First-principles data

Within r²SCAN, Hf2TiNi2Pd2As4 in Pm is found to have a plasma energy of 0.80 eV, an RMS Fermi velocity of 2.28 ×10⁵ m/s, a ρ_0λ product of 186 ×10⁻¹⁶ Ω m², a min. plasma freq. of 0.61 eV, a ħω_p (max) of 1.02 eV and a ρλ product along the best axis of 117 ×10⁻¹⁶ Ω m². Within r²SCAN, ScCrFe in C2/m is found to have a closest Cr–Cr contact distance of 2.48 Å, a nearest-neighbour bond length d(Cr–Fe) of 2.52 Å and a nearest-neighbour bond length d(Sc–Fe) of 2.89 Å. Sc4AsPTe2 in P2/m was studied in r²SCAN, where its bare Drude plasma energy equals 3.57 eV, its unscreened plasma energy (minimum over polarisation directions) equals 2.30 eV, its lowest plasmon frequency equals 17.13 eV, its fraction of incident sunlight absorbed by an opaque specimen equals 61 %, its visible transmittance T_vis at a film thickness of 10 nm equals 44 % and its spectral width of the hyperbolic regime equals 0.38 eV. RbCa2PuCl8 in P2/m was studied in r2SCAN+U, where its calculated bandgap energy equals 1.91 eV. TiPt2Zn3 in C2/m was studied in r²SCAN, where its stiffness matrix element C11 equals 251 GPa, its stiffness matrix element C12 equals 138 GPa, its stiffness matrix element C13 equals 103 GPa, its stiffness matrix element C22 equals 219 GPa, its stiffness matrix element C23 equals 146 GPa and its stiffness matrix element C33 equals 250 GPa. KGaGe in P-6m2 was studied in r²SCAN, where its energy above the ground-state hull equals 0.0 meV/atom, its cohesion energy equals 2.81 eV per atom and its density equals 3.59 g cm⁻³. Within r²SCAN, BaPd3In in Imma is found to have a plasma energy of 3.29 eV, an RMS Fermi velocity of 5.81 ×10⁵ m/s, a ρ_0λ product of 27.6 ×10⁻¹⁶ Ω m², a min. plasma freq. of 2.94 eV, a ħω_p (max) of 3.55 eV and a ρλ product along the best axis of 23.4 ×10⁻¹⁶ Ω m². Within r²SCAN, Rh5In6 in Immm is found to have a calculated bandgap energy of 0.00 eV. BiInTa2O8 in P-1 was studied in r²SCAN, where its average Bader volume of Bi equals 17.1 Å³, its average Bader volume of In equals 11.9 Å³, its average Bader volume of Ta equals 9.2 Å³ and its average Bader volume of O equals 13.2 Å³. Within r²SCAN, La6N5F in C2/m is found to have an enthalpy of formation of -1.83 eV per atom. Sr2PdAs2 in C2/m was studied in r2SCAN+rVV10, where its spectral width of the hyperbolic regime equals 0.53 eV and its avg. Im ε_inter for λ from 800 to 2500 nm equals 8.8. TaNb5W6 in Immm was studied in r²SCAN, where its abs. cross section per particle volume (small sphere in water, 400–700 nm) equals 13 μm²/μm³ and its abs. cross section per particle volume (small sphere in water, 700–1350 nm) equals 4.2 μm²/μm³. ZrRh2Ag in P4/mmm was studied in r²SCAN, where its avg. Im ε_inter for λ from 800 to 2500 nm equals 21. Within r2SCAN+rVV10, Rb4Pu3HfTe8 in R-3m is found to have an enthalpy of formation of -1.36 eV per atom. Mg3Ag4Zn4 in I4/mmm was studied in r²SCAN, where its interband ε_2 at 0.5 eV equals 75, its interband ε_2 at 0.75 eV equals 33, its interband ε_2 at 1 eV equals 21, its interband ε_2 at 1.25 eV equals 15, its interband ε_2 at 1.5 eV equals 16 and its interband ε_2 at 2 eV equals 19. Within r²SCAN, LaYAl2 in Imm2 is found to have a bare Drude plasma energy of 3.41 eV, an unscreened plasma energy (minimum over polarisation directions) of 3.22 eV, a lowest plasmon frequency of 12.73 eV, a Q_LSP (−ε′/ε″) at 633 nm of 0.09, a fraction of incident sunlight absorbed by an opaque specimen of 41 % and a visible transmittance T_vis at a film thickness of 10 nm of 20 %. YAgSeS in Cmm2 was studied in r2SCAN + spin-orbit coupling, where its VB spin splitting equals 0.00 meV, its coefficient α of the SOC-induced valence-band spin splitting equals 0.07 eV Å, its conduction-band spin splitting equals 0.00 meV and its conduction-band spin-splitting coefficient α equals 0.07 eV Å. Yb(OH)2Cl in P21/m was studied in r2SCAN+rVV10, where its stiffness matrix element C11 equals 120 GPa, its stiffness matrix element C12 equals 51.3 GPa, its stiffness matrix element C13 equals 20.6 GPa, its stiffness matrix element C22 equals 164 GPa, its stiffness matrix element C23 equals 41.5 GPa and its stiffness matrix element C33 equals 98.6 GPa. Within r2SCAN+rVV10, rock-salt lead(II) telluride is found to have an electron DOS effective mass of 0.48 m0, a N_c at room temperature of 8.4e+18 per cm³, a ΔE to next CB of 0.35 eV, a m_h* of 0.14 m0, a density-of-states mass m_d* for holes of 0.45 m0 and a hole effective density of states (Nv) at room temperature of 7.6e+18 per cm³. Measurements on it find a hole mass of 0.14 m_e (halite, density-of-states). Mn2GaAl in P4/mmm was studied in r²SCAN, where its interband ε_2 at 0.5 eV equals 51, its interband ε_2 at 0.75 eV equals 45, its interband ε_2 at 1 eV equals 38, its interband ε_2 at 1.25 eV equals 29, its interband ε_2 at 1.5 eV equals 21 and its interband ε_2 at 2 eV equals 16. Na4Pa3TaN8 in R-3m was studied in r²SCAN, where its average electron effective mass equals 4.40 m0. WCrP in Pnma was studied in r²SCAN, where its bulk modulus equals 247 GPa. Within r²SCAN, Sr2Au4ZnSi3 in P-4m2 is found to have an interband ε_2 at 0.5 eV of 43, an interband ε_2 at 0.75 eV of 29, an interband ε_2 at 1 eV of 22, an interband ε_2 at 1.25 eV of 18, an interband ε_2 at 1.5 eV of 16 and an interband ε_2 at 2 eV of 16. Pd5Cu2Si in Pbam was studied in r²SCAN, where its abs. cross section per particle volume (small sphere in water, 400–700 nm) equals 19 μm²/μm³ and its abs. cross section per particle volume (small sphere in water, 700–1350 nm) equals 4.4 μm²/μm³.